DFT results

AlWN2 (P-3m1) by PET-OMat-S (machine-learned potential) -> shear modulus (VRH average) 198.6 GPa, E_VRH 490.8 GPa, elastic modulus C11 558.1 GPa, elastic modulus C12 177.7 GPa, elastic modulus C13 150.4 GPa, elastic modulus C33 722.5 GPa
In6AlP3Sb4 (R3m) by DFT (PBEsol) (remark: doubtful) -> shear modulus (VRH average) 21.13 GPa, E_VRH 55.79 GPa, elastic modulus C11 80.56 GPa, elastic modulus C12 42.89 GPa, elastic modulus C13 30.04 GPa, elastic modulus C33 98.45 GPa
YbNi2SiGe (I4mm) by PET-OMat-S (machine-learned potential) -> shear modulus (VRH average) 52.73 GPa, E_VRH 139.3 GPa, elastic modulus C11 198.0 GPa, elastic modulus C12 67.07 GPa, elastic modulus C13 110.5 GPa, elastic modulus C33 208.8 GPa
BN (P-6m2) by DFT-LDA -> shear modulus (VRH average) 97.08 GPa, E_VRH 236.5 GPa, elastic modulus C11 907.8 GPa, elastic modulus C12 208.2 GPa, elastic modulus C13 -0.26 GPa [measured: BN (cubic, F-43m): shear modulus 405 GPa (polycrystal, 298 K); BN (hexagonal, P63/mmc): Young's modulus 84 GPa (ceramic, hot-pressed, parallel direction)]